First-principles data

According to GGA-PBEsol, Mg2HgZn2Te5 (R3m, #160) (at a pressure of 1 GPa) (remark: without LO-TO splitting) has a maximum zone-center phonon frequency (no LO-TO splitting) of 289 1/cm.

At the vdW-DF-cx level, PdAuIn2 (P4/mmm, #123) shows a ΔEf of -0.28 eV/atom.

At the LDA level, In3GaSe3S (Cm, #8) (+1.5% strain along the [001] axis, no transverse cell relaxation) shows a ΔE vs. the undeformed cell of 1.477 meV per atom and a uniaxial normal stress (compression negative) of 1.180 GPa.

At the BEEF-vdW level, GaSeCl (P21/m, #11) shows a ΔEf of -0.92 eV/atom.

At the optB86b-vdW level, Sn3AuN (Pm-3m) (remark: doubtful) shows a density of states within about 0.2 eV of the Fermi energy of 0.694 states/eV per atom.

At the MACE-MPA-0 (machine-learned potential) level, Sc2NiIn (P4/mmm, #123) shows a ΔEf of -0.47 eV/atom.

At the GGA-PBEsol level, Hg4Se2STe (Pm) shows a calculated VBM–CBM gap of 0.00 eV.

At the r²SCAN level, Co5Al4Ge (P4/mmm) (-0.5% uniaxial strain along [001]) shows a mean atomic volume of 11.4 A^3/atom.

At the GGA-PBEsol level, ZrRuAl (P-62m, #189) shows a mean atomic volume of 16.7 A^3/atom.

According to r²SCAN+D4, RbKCu2O2 (Amm2) has a mean atomic volume of 22.2 A^3/atom.

At the GGA-PBEsol level, CsAlTe2 (C2/c, #15) shows a Debye temperature ΘD from the average sound velocity of 113.5 K.

According to WC, YPt2In (Fm-3m, #225) has a density of states within about 0.2 eV of the Fermi energy of 0.449 states/eV per atom and an average Fermi velocity of 8.342 10⁵ m/s.